At the RPBE level, a lone ruthenium atom on copper (100) carrying 25% of a monolayer of sulfur (remark: the same calculation in r2SCAN+rVV10 missed its lab check on metal adatoms; functionals disagree on its spin; the added element's arrangement is assumed) shows an adsorption energy referenced to the isolated gas-phase atom (negative if bound) of -3.761 eV.